Simulation summary

GaB2NSb2 in P3m1 was studied in PBEsol, where its lowest ω_opt(Γ) (< 0 if imaginary) equals 69.83 1/cm.
Nb5Ru in P4/mmm was studied in MACE-MPA-0 (machine-learned potential), where its lowest ω_opt(Γ) (< 0 if imaginary) equals 78.42 1/cm.
Within r²SCAN+D3(BJ)-ATM, monoclinic Cs2KHS2O8 in C2/m is found to have a lowest ω_opt(Γ) (< 0 if imaginary) of -544.8 1/cm, a mean clamped-ion dielectric constant of 2.382 and a long-wavelength index of refraction (isotropic average) of 1.543.
Within PBEsol, tetragonal Ti6RuRh in I4/mmm is found to have a lowest ω_opt(Γ) (< 0 if imaginary) of 160.1 1/cm.
triclinic C5H4N2O3S2 in P-1 (under 1.5 GPa pressure) was studied in r²SCAN+D3(BJ), where its lowest ω_opt(Γ) (< 0 if imaginary) equals 73.03 1/cm.
orthorhombic Cd2SnSeTe2 in Immm was studied in PBEsol, where its lowest ω_opt(Γ) (< 0 if imaginary) equals 50.24 1/cm.
monoclinic Pb2SnCdTe4 in C2/m was studied in SevenNet-l3i5 (machine-learned potential), where its lowest ω_opt(Γ) (< 0 if imaginary) equals 32.60 1/cm.
Within r2SCAN, rhombohedral CsIO3 in R3m ((0001) biaxial strain, ε = -0.8%) is found to have a lowest ω_opt(Γ) (< 0 if imaginary) of 80.87 1/cm.
Within HSE06, hexagonal NbIr2 in P6/mmm is found to have a lowest ω_opt(Γ) (< 0 if imaginary) of 138.1 1/cm.
Within MACE-MPA-0 (machine-learned potential), Nb5Zn in P4/mmm is found to have a lowest ω_opt(Γ) (< 0 if imaginary) of 43.15 1/cm.
Within EAM (force field), orthorhombic Fe5Pt4Ni in Pmmm is found to have a lowest ω_opt(Γ) (< 0 if imaginary) of 27.84 1/cm.
orthorhombic Hg2AgSb in Amm2 was studied in PET-MAD-S 1.6 (machine-learned potential) (remark: doubtful), where its lowest ω_opt(Γ) (< 0 if imaginary) equals 16.93 1/cm.
Within PBEsol, cubic Li2CdSi in Fm-3m is found to have a lowest ω_opt(Γ) (< 0 if imaginary) of 126.4 1/cm.
Within MACE-MPA-0 (machine-learned potential), FeSbO4 in I41md is found to have a lowest ω_opt(Γ) (< 0 if imaginary) of 116.6 1/cm.
trigonal Ti3SbO2 in P-3m1 was studied in MACE-MPA-0 (machine-learned potential), where its lowest ω_opt(Γ) (< 0 if imaginary) equals 76.61 1/cm.
Within PET-OMat-S (machine-learned potential), orthorhombic Mn5Zn in Cmmm is found to have a lowest ω_opt(Γ) (< 0 if imaginary) of 147.3 1/cm.
Within SevenNet-l3i5 (machine-learned potential), Ti2GeN in P63/mmc is found to have a lowest ω_opt(Γ) (< 0 if imaginary) of 75.65 1/cm.
Within SevenNet-0 (machine-learned potential), orthorhombic Ti3SiO in Cmcm is found to have a lowest ω_opt(Γ) (< 0 if imaginary) of 100.5 1/cm.
Within PBEsol, VFeCoNi in Pmmm (remark: doubtful) is found to have a lowest ω_opt(Γ) (< 0 if imaginary) of 195.2 1/cm.
Within PET-OMat-S (machine-learned potential), TaTi3C2Ge2 in Pmm2 is found to have a lowest ω_opt(Γ) (< 0 if imaginary) of 79.13 1/cm.
Within SevenNet-l3i5 (machine-learned potential), tetragonal Cs2VBr4I2 in I4/mmm is found to have a lowest ω_opt(Γ) (< 0 if imaginary) of 24.87 1/cm.
Within LDA, tetragonal Co2Ir4GaAl in P4/mmm is found to have a lowest ω_opt(Γ) (< 0 if imaginary) of 55.35 1/cm.
Within PBEsol, tetragonal CrFe5Pd2 in I4/mmm (remark: doubtful) is found to have a lowest ω_opt(Γ) (< 0 if imaginary) of 121.9 1/cm.
Within PET-OMat-S (machine-learned potential), tetragonal BaAgGa3 in I4mm is found to have a lowest ω_opt(Γ) (< 0 if imaginary) of 58.97 1/cm.